{"compound": "isolated H2S molecule on unsupported graphene with a V_6 pore (one hexagon removed) lined by 6 N atoms in place of C", "system": "in its physisorption well on the way in", "method": "r²SCAN+rVV10", "remark": "the molecule can also react with the sheet", "largest sheet-atom displacement [Å]": 0.02, "net magnetic moment [μ_B]": 0.00}